Computed values

[DFT-HSE06] AuPdAgIn (Pmmm, orthorhombic): wavenumber of the lowest-lying optical phonon at the Brillouin zone centre (negative if imaginary) = 85.27 cm-1
[DFT-PBEsol] InCuS2 (P3m1, trigonal): wavenumber of the lowest-lying optical phonon at the Brillouin zone centre (negative if imaginary) = 72.85 cm-1
[rVV10] InGaSeTe (P3m1), -1.5% biaxial strain in the (0001) plane: wavenumber of the lowest-lying optical phonon at the Brillouin zone centre (negative if imaginary) = 15.75 cm-1
[DFT-PBEsol] beta-Y2Si2O7 (C2/m), +2% biaxial strain in the (001) plane, other dimensions held: wavenumber of the lowest-lying optical phonon at the Brillouin zone centre (negative if imaginary) = 110.8 cm-1, ⟨ε_∞⟩ = 3.278, directionally averaged long-wavelength refractive index = 1.811; vs experimental value: unstrained Y2Si2O7 (phase not stated): refractive index 1.744 (at 589 nm, greatest principal value)
[DFT (LDA)] Rb2CaMgAs2 (P-4m2, tetragonal): wavenumber of the lowest-lying optical phonon at the Brillouin zone centre (negative if imaginary) = 65.90 cm-1
[DFT-r2SCAN] YAlTe3 (P2_1/m, monoclinic): wavenumber of the lowest-lying optical phonon at the Brillouin zone centre (negative if imaginary) = 32.13 cm-1
[DFT-PBEsol] dibismuth triselenide (P2_1/m, monoclinic): wavenumber of the lowest-lying optical phonon at the Brillouin zone centre (negative if imaginary) = 35.96 cm-1, lattice thermal conductivity (κ_xx + κ_yy + κ_zz)/3 at 300 K = 1.470 W m-1 K-1, isotopically pure lattice thermal conductivity κ_pure at 300 K, averaged over x, y and z = 1.473 W m-1 K-1; vs experimental value: Bi2Se3 (tetradymite, R-3m): thermal conductivity 2.4 W/(m K) (300 K)
[PET-MAD-S 1.6+D3(BJ) (machine-learned potential)] YPdP (F-43m, cubic): wavenumber of the lowest-lying optical phonon at the Brillouin zone centre (negative if imaginary) = 169.9 cm-1
[DFT-r2SCAN] YInSc2B2N6 (Cm, monoclinic): wavenumber of the lowest-lying optical phonon at the Brillouin zone centre (negative if imaginary) = -298.1 cm-1
[BEEF-vdW] AuF2 (Cmce), +2% uniaxial strain along [001] (remark: doubtful: it relaxed to a cell whose proportions differ from the given one's by over 8%): wavenumber of the lowest-lying optical phonon at the Brillouin zone centre (negative if imaginary) = 14.87 cm-1
[PET-MAD-S 1.6 (machine-learned potential)] Al4Se3S2 (C2/m, monoclinic): wavenumber of the lowest-lying optical phonon at the Brillouin zone centre (negative if imaginary) = 105.1 cm-1
[MACE-MPA-0 (machine-learned potential)] Lu2AgC (R-3m, rhombohedral): wavenumber of the lowest-lying optical phonon at the Brillouin zone centre (negative if imaginary) = 68.83 cm-1
[PBEsol+D3] InAlBP3 (Cm): wavenumber of the lowest-lying optical phonon at the Brillouin zone centre (negative if imaginary) = 83.65 cm-1
[rev-vdW-DF2] carborundum (P-6m2, hexagonal): wavenumber of the lowest-lying optical phonon at the Brillouin zone centre (negative if imaginary) = 65.43 cm-1, lattice thermal conductivity (κ_xx + κ_yy + κ_zz)/3 at 300 K = 75.25 W m-1 K-1, lattice thermal conductivity perpendicular to the c axis at 300 K = 110.5 W m-1 K-1, isotopically pure lattice thermal conductivity κ_pure at 300 K, averaged over x, y and z = 76.92 W m-1 K-1; vs experimental value: SiC (hexagonal (listed as wurtzite), P63mc): thermal conductivity 4.9 W/(cm K); SiC (hexagonal α, P63mc): thermal conductivity 490 W/(m K) (single crystal, in the basal plane, 298 K)
[DFT-r2SCAN] Al3InSi2O10 (Pnn2, orthorhombic): wavenumber of the lowest-lying optical phonon at the Brillouin zone centre (negative if imaginary) = -128.2 cm-1, ⟨ε_∞⟩ = 2.781, directionally averaged long-wavelength refractive index = 1.668
[DFT-PBEsol] BiInO3 (Pna21), +1.2% biaxial strain in the (001) plane: wavenumber of the lowest-lying optical phonon at the Brillouin zone centre (negative if imaginary) = 63.17 cm-1, ⟨ε_∞⟩ = 6.274, directionally averaged long-wavelength refractive index = 2.505